Simulation summary

When Co₂Ni₂GeSi (space group P4mm, no. 99) is calculated with PBEsol, the formation energy per atom is -0.3 eV/atom.

We ran SCAN0 on Li₂SnTe₃ (space group Imm2, no. 44) and found that its volume per atom is 32 Å³/atom.

When Na₄K₂I₅Cl (space group C2/m, no. 12) is calculated with PBEsol, the volume per atom is 34 Å³/atom.

We ran r2SCAN+rVV10 on chlorotrifluoromethane (space group Cmc2₁, no. 36) and found that its volume per atom is 15 Å³/atom.